First-principles data

Nb2Mo4IrRh (Pm) by r2SCAN+SOC (remark: doubtful: it includes the strain energy of another functional's geometry) => ΔH_mix relative to NbMo₂Ir (Ama2) and NbMo₂Rh (Ama2) -1.982 meV atom⁻¹
TeTi (P4/nmm), 2D sheet, 1-layer by MS-B86bl (remark: doubtful: it includes the strain energy of another functional's geometry) => E_form -0.72 eV per atom
In₂S₃ (100) (P2₁/m), 12.4 Å thick by HISS => ionization energy 8.01 eV
Co5InAl4 (P4/mmm), (110) surface, 4.0 Å film by r²SCAN => DOS within ~0.2 eV of E_F 0.710 states/eV per atom, near-E_F spin polarization -36.64 %, maximum local spin moment 1.684 μ_B
Ge₆Se₅Te (Cm) by SevenNet-0 (machine-learned potential) (remark: without LO-TO splitting) => highest Γ-point phonon frequency 179 cm^-1
Ru3NiAl6 (Amm2), neutral Al vacancy (site 1 of 6), 30-atom cell, from the pure elements by WC (remark: doubtful: it includes the strain energy of another functional's geometry) => energy of formation 3.62 eV
TbNi2P2 (I4/mmm), (100) surface, 7.7 Å film by GGA-PBEsol => near-E_F spin polarization -73.16 %, maximum local spin moment 5.888 μ_B
PtNi2Sn4 (R-3m), (10-11) surface, 10.7 Å film by r²SCAN => electron work function 4.52 eV
Al₂LuNi (001) (Cmcm), 13.5 Å thick by r2SCAN+rVV10 => E_surf 2.17 J/m2
cubic CaO₃Si perovskite, Pd incorporated on the Si sublattice (Pd_Si), doped with 7.14% palladium by HSE => unit-cell edge length a 3.589 angstrom, lattice volume change on a per-atom basis 1.871 %
Zr2Ni3CuGa2 (P3m1) by HSE => DOS within ~0.4 eV of E_F 0.408 states/eV per atom
Pt₃S₂Se₆Zr (P3m1), neutral vacant Pt site (Va_Pt) (site 2 of 3), 36-atom supercell, referenced to the pure elements by PET-MAD-S 1.6 (machine-learned potential) (remark: doubtful: it includes the strain energy of another functional's geometry) => energy of formation 4.25 eV
AlGd₃O (C222), Pb incorporated on the Al sublattice (Pb_Al), 1/6 substitution by HISS => cell spin magnetic moment 0.040 μ_B, maximum local spin moment 7.105 μ_B
BiMg₃Pt₁₂ (P4/mmm), Zn incorporated on the Pt sublattice (Zn_Pt) (site 3 of 5), 1/24 substitution by r²SCAN => DOS within ~0.4 eV of E_F 0.563 states/eV per atom
MgO₄S (100) (I4̄), 10.4 Å thick by HSE => nearest-neighbor distance averaged over all atoms 1.536 angstrom, z_max − z_min of the slab's atomic positions 9.349 angstrom, minimum distance between any two atoms 1.410 angstrom
IrPt₂Rh (F222) by MACE-MPA-0 (machine-learned potential) => elastic Debye temperature θ_D 337.4 K